Calculated properties

[HISS] Ba2IrPtGe (space group P4/nmm), Ga substituting for Ge, 12.5% Ga: density of states within about 0.4 eV of the Fermi level = 0.295 states/eV per atom
[BEEF-vdW] ordered TiCl₁.₅I₁.₅ (space group Amm2, #38), neutral interstitial Xe atom (Xeᵢ), calculated in a cell of 32 atoms: density of states within about 0.4 eV of the Fermi level = 0.864 states/eV per atom, spin polarisation near the Fermi level = 7.85 %, net spin moment of the cell = 0.486 μB, largest spin moment on one atom = 0.090 μB